Calculated properties

Crystal	Symmetry	System	Functional	Formation energy from the elements [eV/atom]	expt.
trigonal CsSc6S9	P-31m, trigonal	spin polarisation off	r²SCAN+rVV10	-2.15	-
orthorhombic Cu2GaAlTe4	Pmn21, orthorhombic	-	r2SCAN meta-GGA	-0.37	-
tetragonal CsNi2Si2	I4/mmm, tetragonal	-	r2SCAN meta-GGA	-0.15	-
Os5Cu2Zn2H	P-3m1	-	r2SCAN meta-GGA	0.03	-
orthorhombic Li4MgO3	Ibca, orthorhombic	-	HSE06 hybrid DFT	-2.09	-
monoclinic CoNi2Pt7	P2/m, monoclinic	-	r2SCAN meta-GGA	-0.09	-
triclinic SnMoO4F2	P-1, triclinic	-	r²SCAN+rVV10	-2.24	-
trigonal Cu3SCl	P3m1, trigonal	spin polarisation off	r²SCAN+rVV10	-0.14	-
hexagonal V5B12	P6/mmm, hexagonal	-	r2SCAN meta-GGA	-0.64	-
triclinic MgHg30Be8TcSe40	P1, triclinic	-	r²SCAN+rVV10	-0.36	-
rhombohedral ScAlF6	R-3, rhombohedral	-	r2SCAN meta-GGA	-4.08	-
trigonal Mn4Se3Br2	P-3m1, trigonal	-	r²SCAN+rVV10	-1.01	-
trigonal Y8Ga15Sb	P3m1, trigonal	-	r2SCAN meta-GGA	-0.75	-
W10Ge2C9	P-6m2	-	r2SCAN meta-GGA	-0.06	-
trigonal Mg3As2	-	-	r2SCAN meta-GGA	-0.76	Mg3As2 (phase not stated): formation enthalpy = -371.5 kJ/mol, or -0.7701 eV/atom (298 K)
tetragonal AgCuBeSiTe4	I-4, tetragonal	-	r²SCAN+rVV10	-0.18	-